Simulation summary

compound  space group  method  result
SrCu2O3  Pmmn  r2SCAN  enthalpy of formation -1.54 eV per atom
Sr3Bi2Se6  R-3m  rev-vdW-DF2  atomic volume 29.8 Å^3/atom